First-principles data

Within r²SCAN on r²SCAN+rVV10 geometries, a surface Cu atom (bonded to 9 Cu, and to O of the adsorbate; 0.1 Å above the adsorbate-free surface's top heavy atom) beside intact adsorbed tBuCOOH on bare Cu(111) (coverage 1.14 per nm²) is found to have a Bader charge of Cu (ground state) of 0.17 e and a Bader charge of Cu (with the core hole, counting its charge) of 0.67 e.